Computed values

compound  space group  system  observed  functional  remark  result
tetragonal Ni3Pd  I4/mmm  ferromagnetic  -  DFT-PBEsol  -  formation energy 0.0 eV/atom
tetragonal Co2WSi2  I4/mmm  -  -  DFT-PBEsol  -  density of electronic states g(E) within roughly 0.2 eV on either side of the Fermi level 0.745 states/eV per atom; Hill-averaged shear modulus G_H 88.97 GPa; isotropic Young's modulus in the Voigt–Reuss–Hill (VRH) scheme 238.0 GPa; elastic modulus C11 335.0 GPa; elastic modulus C12 211.1 GPa; elastic modulus C13 178.2 GPa
orthorhombic HfCoGa2  Cmcm  -  -  DFT (r2SCAN)  -  longest Co bond length in the first coordination shell 2.867 Å
trigonal CoAuSn2  P-3m1  -  -  vdW-DF  -  formation energy 0.1 eV/atom
baddeleyite-type TaNO  -  +2.25% shear, axes [001] and [010]  -  DFT-PBEsol  -  energy difference ΔE with respect to the unstrained lattice 1.930 meV/atom; shear component of the stress tensor 2.596 GPa
tetragonal K2BaTa2O7  I4/mmm  -  -  r²SCAN+rVV10  -  hole eff. mass (directional harmonic avg.) 1.688 mₑ
hexagonal Y3Rh2AuIn3  P-62m  -  -  DFT (r2SCAN)  -  mass per unit volume 8.601 g/cc; average nearest-neighbor distance ⟨d_NN⟩ 2.889 Å; length of lattice vector a 7.656 Å; lattice parameter c 3.856 Å; ⟨d_NN⟩ (Au site, 9-fold coordination) 2.922 Å
Fe3Ni  P2/m  -1% uniaxial strain along [100]  -  DFT-PBEsol  -  length of lattice vector a 2.399 Å; unit-cell parameter b 3.980 Å; lattice parameter c 4.649 Å; mass per unit volume 8.588 g/cc; average nearest-neighbor distance ⟨d_NN⟩ 2.399 Å; shortest bond length from Ni to its first coordination sphere 2.399 Å
HfZr2VS8  C222  -  -  MACE-MPA-0 (machine-learned potential)  -  formation energy -1.2 eV/atom
tetragonal Ti2CuAl2  I4mm  biaxial ε_∥ = +2%, (001) plane  -  DFT (r2SCAN)  -  density of electronic states g(E) within roughly 0.2 eV on either side of the Fermi level 0.603 states/eV per atom; energy difference ΔE with respect to the unstrained lattice 6.139 meV/atom; ⟨σ_∥⟩ (tension positive) 3.466 GPa
Ba2SrPbTe4  P2/m  -  -  N12  doubtful  electron effective mass 0.40 mₑ
rhombohedral EuPtAl2  R-3m  -  -  DFT-PBEsol  -  relative total energy (Cmcm phase taken as zero) 107.0 meV/atom; Voigt-Reuss-Hill Poisson ratio ν_VRH 0.242; longitudinal wave speed c_L in a polycrystal 3.994 km/s; polycrystalline transverse sound velocity 2.332 km/s; elastic Debye temperature θ_D 279.9 K
orthorhombic YZrNO2  I212121  -  -  hybrid DFT (HSE06)  -  electron effective mass 0.55 mₑ
LaPtSn2  P21/m  -  -  SevenNet-0 (machine-learned potential)  -  volume per atom 26 Å³/atom
orthorhombic CaCuO2  Pmmn  -  CaCuO2 (P4/mmm): ordered moment 0.51 μB (for Cu)  optB88-vdW  doubtful: it relaxed to a cell whose proportions differ from the given one's by over 8%  density of electronic states g(E) within roughly 0.2 eV on either side of the Fermi level 1.254 states/eV per atom; maximum local spin moment 0.004 μ_B
tetragonal MnCu4Al5  P4/mmm  -  -  SevenNet-0 (machine-learned potential)  without LO-TO splitting  top zone-centre optical mode 363 cm^-1